DFT results

At the DD-PBE0 on HSE06 geometries level, the Al-F pair (Al_Si–F_O) in quartz (silicon dioxide) (space group P3₂21) (charge -1, spin 1/2, about C1 symmetry, nucleus: O with 2 Si at 1.60 to 1.63 Å, 1.63 Å from the atom with the most spin) (remark: this charge is never the stable one) shows an isotropic ¹⁷O hyperfine coupling a of -41.1 MHz, an axial ¹⁷O hyperfine coupling b (A∥ = a + 2b) of -5.06 MHz, a quadrupole coupling eQVzz/h of ¹⁷O of -5.57 MHz and a net spin on the atom (in its Voronoi cell) of 0.032 electrons. According to HSE06 ΔSCF on r2SCAN geometries, Mg on Zn's site next to interstitial O in InGaZnO4 (space group P2/m) (Ga and Zn ordered in rows, charge +2, atom: In with 6 O at 2.06 to 2.37 Å, 2.3 Å from the defect) (remark: such values missed their lab check, which had only other elements) has a core-level In 3d binding-energy shift (relative to the same site in the perfect crystal) of 0.93 eV and a core-level In 3d binding-energy shift (relative to the mean over In's sites in the perfect crystal) of 0.90 eV. According to HSE06, an interstitial B atom (Bᵢ) in m-hafnium dioxide (spin-polarized, total moment 0 μB at charge state +3 and 1 μB at charge state +2, not the lowest-energy structure but a metastable one at charge state +2) (remark: one charge is never the lowest (negative U); from an extrapolated curve; such values missed their lab check) has a relaxation energy (charge +2, from the geometry of charge +3) of 0.91 eV and a Huang Rhys factor (charge +2, from the geometry of charge +3) of 28. According to rev-vdW-DF2//r2SCAN+rVV10, the etch step HBr(g) → Br (on 3 Ru) + H (on 3 Ru) (HBr breaking its H-Br bond) on uncovered Ru(0001) surface (cell area 1.01 nm²) (remark: not checked against measurements) has a reaction energy (from the separated reactants to the product) of -2.57 eV.